First-principles data

rev-vdW-DF2 gives CH3F/HfSi(210) (Si termination, lattice parameters b < c < a) a ΔZPVE on adsorption of 0.04 eV, a net adsorbate charge (Bader partitioning of the electron density) of -0.04 e, a work-function difference between the surface with and without the adsorbate, one adsorbate per 1.07 nm² of -0.69 eV and a highest harmonic vibrational frequency of the adsorbate of 3081 1/cm. rev-vdW-DF2 predicts that the cyclo[C(CH2CH3)CH2CH2CH2CH] surface species on iridium (100) has a ΔZPVE on adsorption of -0.09 eV, a net adsorbate charge (Bader partitioning of the electron density) of -0.01 e, a work-function difference between the surface with and without the adsorbate, one adsorbate per 1.19 nm² of -1.04 eV and a highest harmonic vibrational frequency of the adsorbate of 3014 1/cm. rev-vdW-DF2 gives Al(C2H5)2(dmap) adsorbed on Al/Cu-terminated η2-CuAl(001) (axes b < c < a) (dmap: 1-dimethylamino-2-propoxide) a ΔZPVE on adsorption of 0.01 eV, a net adsorbate charge (Bader partitioning of the electron density) of -0.49 e, a work-function difference between the surface with and without the adsorbate, one adsorbate per 1.48 nm² of -0.93 eV and a highest harmonic vibrational frequency of the adsorbate of 3034 1/cm. rev-vdW-DF2 gives Ti(CH3)2Cp2 adsorbed on N/Ti-terminated TiN(100) a ΔZPVE on adsorption of 0.01 eV, a net adsorbate charge (Bader partitioning of the electron density) of -0.22 e, a work-function difference between the surface with and without the adsorbate, one adsorbate per 1.34 nm² of -0.29 eV and a highest harmonic vibrational frequency of the adsorbate of 3163 1/cm. rev-vdW-DF2 predicts that AlH2(pentane-2,4-dionate) adsorbed on Al-terminated Ni2Al3(10-11) (acac: acetylacetonate) (remark: a bond is so stretched that an adsorbate may be little more than its pieces) has a ΔZPVE on adsorption of -0.02 eV, a net adsorbate charge (Bader partitioning of the electron density) of -2.18 e, a work-function difference between the surface with and without the adsorbate, one adsorbate per 1.21 nm² of -0.01 eV and a highest harmonic vibrational frequency of the adsorbate of 3056 1/cm. rev-vdW-DF2 gives Al(Me-amd)(CH3)2/NiAl(100) (Al-terminated) (Me-amd: N,N'-dimethylacetamidinate) (remark: some starts fell apart, so it may be short-lived) a ΔZPVE on adsorption of 0.02 eV, a work-function difference between the surface with and without the adsorbate, one adsorbate per 1.0 nm² of -0.64 eV and a highest harmonic vibrational frequency of the adsorbate of 3024 1/cm. rev-vdW-DF2 gives C2H4 on Rh(100) a ΔZPVE on adsorption of 0.02 eV, a net adsorbate charge (Bader partitioning of the electron density) of -0.09 e, a work-function difference between the surface with and without the adsorbate, one adsorbate per 1.16 nm² of -0.34 eV and a highest harmonic vibrational frequency of the adsorbate of 3031 1/cm.